formula & case & method & remark & result \\
\hline
OH-terminated amorphous HfO2 (6.7 OH nm⁻²) & reaction Hf(NMe2)4 → HfC8H24N4(H)* (in which the surface's O-H bond parts, with what it took from the surface in brackets; Hf(NMe2)4 = tetrakis(dimethylamido)hafnium) at a full inhibitor layer of CF3C2H4SH (bound by CF3C2H4SH + OH* → C3H4SF3* + H2O; 3.3 per nm²), 1.19 nm² cell, gas at 10 Pa & transition-state theory on HSE06-D3(BJ)//r²SCAN+rVV10 & not checked against measurements; from a constrained structure, not a true saddle; one patch of a glass that a learned potential made; the product can fall back, so it assumes a further step that takes 1 s; with estimated vibrations & log10 of the net rate per site in s⁻¹ at 150 °C, ignoring competing reactions -7.6; log10 of the net rate per site in s⁻¹ at 250 °C, ignoring competing reactions -10.1; log10 of the net rate per site in s⁻¹ at 350 °C, ignoring competing reactions -11.8 \\
α-cristobalite SiO2(101) surface with a single-silanol density of 4.9 nm⁻² & reaction Mo(CO)6 → Mo(CO)5* + CO, 1.63 nm² cell, gas at 10 Pa & transition-state theory on HSE06-D3(BJ)//r²SCAN+rVV10 & r2SCAN+rVV10 missed its lab check on sticking probabilities & log10 of the net rate per site in s⁻¹ at 150 °C, ignoring competing reactions -9.3; log10 of the net rate per site in s⁻¹ at 250 °C, ignoring competing reactions -7.5; log10 of the net rate per site in s⁻¹ at 350 °C, ignoring competing reactions -6.2; log10 of the net rate per site in s⁻¹ at 450 °C, ignoring competing reactions -5.3 \\
bare TiN(100) & reaction AlHMe2 → C2H6Al* + H* (by C-H scission, on the surface's metal atoms; AlHMe2 = hydridodimethylaluminium) at a full inhibitor layer of butanethiol (bound by BuSH → C4H9S* + ½ H2; 5.6 per nm²), 1.78 nm² cell, gas at 10 Pa & transition-state theory on optB88-vdW//r²SCAN+rVV10 & not checked against measurements; an unconfirmed saddle; assumes that the H is carried off; its electronic state is in doubt; other bonds change too; the inhibitors move aside, over an unknown barrier; the reference layer relaxed to a lower form; with estimated vibrations & log10 of the net rate per site in s⁻¹ at 150 °C, ignoring competing reactions -22.6; log10 of the net rate per site in s⁻¹ at 250 °C, ignoring competing reactions -18.8; log10 of the net rate per site in s⁻¹ at 350 °C, ignoring competing reactions -16.1 \\
bare Cu(111) & reaction C3H4F3S* → C3H4F3* + S* at a full inhibitor layer of CF3C2H4SH (bound by CF3C2H4SH → C3H4SF3* + ½ H2; 6.1 per nm²), 1.48 nm² cell & transition-state theory on rev-vdW-DF2//r²SCAN+rVV10 & r2SCAN+rVV10 missed its lab check on layers' densities and losses; a structure isn't fully relaxed; the products may lie far above their lowest places; with estimated vibrations & log10(k_rev/s⁻¹) at 250 °C 11.2 \\
OH-terminated wz-CoO(0001), 5.7 bridge-bonded OH per nm², a model for cobalt's native oxide & reaction O-H* + MoO2Cl2 → O-MoO2Cl* + HCl at a full inhibitor layer of acetylacetone (enol) (bound by Hacac + OH* → C5H7O2* + H2O; 2.8 per nm²), less one molecule per cell,, 1.40 nm² cell & HSE06-D3(BJ)//r²SCAN+rVV10 & not checked against measurements; other bonds change too & adsorbed-product state energy with respect to the isolated reactants -3.29 eV; energy of the separated products relative to the separated reactants -2.77 eV \\
bare W(110) surface & tricarbonyl(cycloheptatriene)molybdenum adsorbed on a full inhibitor layer of aniline (bound by aniline → C6H6N* + ½ H2; 2.7 per nm²), less one molecule per cell,, 1.48 nm² cell & r²SCAN+rVV10 & not checked against measurements & adsorption energy for molecular (undissociated) adsorption, negative if favourable -1.41 eV \\
bare Ru(0001) surface & reaction Al(iBu)3 → Al(iBu)2* + iBu* (Al(iBu)3 = triisobutylaluminium) at a full inhibitor layer of aniline (bound by aniline → C6H6N* + ½ H2; 1.9 per nm²), 1.57 nm² cell & rev-vdW-DF2//r²SCAN+rVV10 & not checked against measurements; an unconfirmed saddle & apparent activation energy relative to the separated reactants -0.25 eV; activation energy from the adsorbed state 1.42 eV \\
bare Rh(111) as against amorphous HfO2 with 6.7 × 10¹⁴ OH/cm² & initial uptake of tetrakis(dimethylamido)hafnium with no inhibitor, precursor at 10 Pa & transition-state theory on r²SCAN+rVV10 (no better than guessing on published processes) & this method missed its lab check on sticking probabilities; first steps on ideal surfaces, not a film's selectivity; one patch of a glass that a learned potential made; this approach missed its lab check on selectivity; uptake on Rh(111) may be too high & orders of magnitude by which uptake on Rh(111) is faster than on HfO2 at 150 °C 0.0; orders of magnitude by which uptake on Rh(111) is faster than on HfO2 at 250 °C 0.0; orders of magnitude by which uptake on Rh(111) is faster than on HfO2 at 350 °C 0.0 \\
m-ZrO2(-111), hydroxylated with 4.5 μ2-OH per nm², bearing the product of O-H* + MoOCl4 → O-MoOCl3* + HCl & H2 adsorbed, 1.33 nm² cell & HSE06-D3(BJ)//r²SCAN+rVV10 & not checked against measurements & adsorption energy for molecular (undissociated) adsorption, negative if favourable -0.20 eV \\
OH-terminated amorphous Ta2O5 (4.7 OH nm⁻²) & MoO2Cl2 adsorbed on a full inhibitor layer of acetylacetone (enol) (bound by Hacac + OH* → C5H7O2* + H2O; 3.1 per nm²), less one molecule per cell,, 1.27 nm² cell & ωB97M-V//r²SCAN+rVV10 & not checked against measurements; one patch of a glass that a learned potential made; the slab has a lower form & adsorption energy for molecular (undissociated) adsorption, negative if favourable -1.57 eV \\
clean Rh(111) vs. SiOCH modelled as methylated a-SiO2 with 2.8 Si-CH3/nm² and 1.4 OH/nm² & initial uptake of bis(ethylcyclopentadienyl)ruthenium with no inhibitor, precursor at 10 Pa & transition-state theory on optB88-vdW//r²SCAN+rVV10 (no better than guessing on published processes) & r2SCAN+rVV10 missed its lab check on sticking probabilities; first steps on ideal surfaces, not a film's selectivity; one patch of a glass that a learned potential made; the slab may have a lower form; this approach missed its lab check on selectivity; uptake on Rh(111) may be too high; uptake on SiOCH may be too high & orders of magnitude by which uptake on Rh(111) is faster than on SiOCH at 250 °C 14.7; orders of magnitude by which uptake on Rh(111) is faster than on SiOCH at 350 °C 12.4 \\
β-Si3N4(0001) with 6.0 OH and 6.0 NH per nm² & reaction N-H* + Ru(C6H6)(chd) → N-Ru(C6H6)(chd·H)* (Ru(C6H6)(chd) = (benzene)(1,3-cyclohexadiene)ruthenium), 1.50 nm² cell & HSE06-D3(BJ)//r²SCAN+rVV10 & not checked against measurements; other bonds change too; the path runs on past a lower product; the slab has a lower form & adsorbed-product state energy with respect to the isolated reactants 1.83 eV \\
bare Mo(110) surface & reaction Ru(EtCp)(dmpd) → Ru(dmpd)* + EtCp* (Ru(EtCp)(dmpd) = (2,4-dimethylpentadienyl)(ethylcyclopentadienyl)ruthenium), 1.12 nm² cell, gas at 10 Pa & transition-state theory on rev-vdW-DF2//r²SCAN+rVV10 & this method missed its lab check on sticking probabilities; a higher saddle may lie on the way; crowded by its periodic images; the adsorbed molecule has a nearly broken bond; with estimated vibrations & log10 of the net rate per site in s⁻¹ at 150 °C, ignoring competing reactions -15.9; log10 of the net rate per site in s⁻¹ at 250 °C, ignoring competing reactions -10.4; log10 of the net rate per site in s⁻¹ at 350 °C, ignoring competing reactions -6.7; log10 of the net rate per site in s⁻¹ at 450 °C, ignoring competing reactions -4.0 \\
bare Co(0001) surface & (2,4-dimethylpentadienyl)(ethylcyclopentadienyl)ruthenium adsorbed, 0.84 nm² cell, gas at 10 Pa & transition-state theory on r²SCAN+rVV10 & a lower, reacted state exists & log10(equilibrium coverage) of the molecularly adsorbed species at 250 °C, as a fraction of sites and with reactions neglected -1.9 \\
amorphous MoO3 with 4.1 OH per nm² (a model of molybdenum's native oxide) & reaction Ru(tmm)(CO)3 → Ru(tmm)(CO)2* + CO (Ru(tmm)(CO)3 = tricarbonyl(trimethylenemethane)ruthenium) at a full inhibitor layer of butylphosphonic acid (bound by BuPO3H2 + OH* → PC4H10O3* + H2O; 3.4 per nm²), 1.46 nm² cell, gas at 10 Pa & transition-state theory on rev-vdW-DF2//r²SCAN+rVV10 & not checked against measurements; from a constrained structure, not a true saddle; one patch of a glass that a learned potential made; with estimated vibrations & log10 of the first-order rate constant for reaction of the adsorbed species, in s⁻¹, at 250 °C -8.8 \\
dimerized Si(100)-(2×1) surface saturated with one H atom per dimer atom & reaction Si-H* + MoO2(acac)2 → Si-(MoO2(acac)2·H)* (MoO2(acac)2 = bis(acetylacetonato)dioxomolybdenum), 2.36 nm² cell, gas at 10 Pa & transition-state theory on HSE06-D3(BJ)//r²SCAN+rVV10 & r2SCAN+rVV10 missed its lab check on sticking probabilities; a spin crossing wasn't calculated; the path was followed in a higher electronic state & Arrhenius activation energy of the surface reaction starting from the adsorbed state at 250 °C 1.09 eV; log10 of the first-order rate constant for reaction of the adsorbed species, in s⁻¹, at 250 °C 1.3; log10(k_rev/s⁻¹) at 250 °C -8.3; log10 of the reaction probability per impingement at T = 250 °C -7.6 \\